DFT results

## hydroxylated monoclinic HfO2(-111), with 2.3 terminal OH and 2.3 bridging OH per nm², reaction Ru(dmbd)(CO)3 → Ru(dmbd)(CO)2* + CO (Ru(dmbd)(CO)3 = tricarbonyl(2,3-dimethylbutadiene)ruthenium), 1.31 nm² cell, gas at 10 Pa
transition-state theory on r2SCAN+rVV10 results
remark: this method missed its lab check on sticking probabilities; with estimated vibrations
Arrhenius activation energy of the reaction from the adsorbed state at 250 °C: 1.53 eV
log10(A / s⁻¹) for the reaction from the adsorbed state at 250 °C: 13.6
log10 of the forward rate constant from the adsorbed state (s⁻¹) at 250 °C: -1.1
decadic logarithm of the reverse reaction rate constant, k in s⁻¹, at 250 °C: 4.3
log10 of the reactive uptake coefficient at 250 °C: -10.2